* CaCu5-type LaCu5 in P6/mmm, (10-10) surface: r²SCAN (remark: on the LaCu side of (10−10), O next to La, H to Cu and La) energy barrier for H2O dissociation from the molecularly adsorbed state (r²SCAN) 0.06 eV, E_ads(dissociated H2O, adjacent fragments, r2SCAN) -3.02 eV, H2O dissociation TS energy (r2SCAN) -0.831 eV
* (010) Al1 Nb1 surface in Cmmm: RPBE E_ads of OH (RPBE) -0.73 eV, E_ads(Cl) from RPBE -1.35 eV, RPBE-calculated ΔE_ads(Cl) − ΔE_ads(OH) -0.622 eV